Calculated properties

HSE06 predicts that nitrogen on the oxygen site near the interface of a-Al2O3 on a-In3GaZn2O8 (3-coordinated site (all Al) in amorphous Al2O3, 0.2 Å away from interface 1) (remark: one site in one model; shallow levels aren't counted) has a stable charge with the Fermi level at the VBM of amorphous In3GaZn2O8 of 2 e and a stable charge with the Fermi level at the CBM of amorphous In3GaZn2O8 of -1 e.